First-principles data

Formula	Space group	System	Theory	Remark	Migration energy Em along [010] excluding zero-point energy [eV]	Diffusion barrier along [010] with r2SCAN zero-point correction [eV]
IrSi	Pnma	Ar migration by the interstitial mechanism, on the way Ar takes a site of Si and pushes that atom out	PBEsol on rescaled r2SCAN geometries	not checked against measurements; the small cell strains the interstitial, raising its energy; the small cell strains the saddle, raising its energy; a lower path may have been missed	1.97	1.96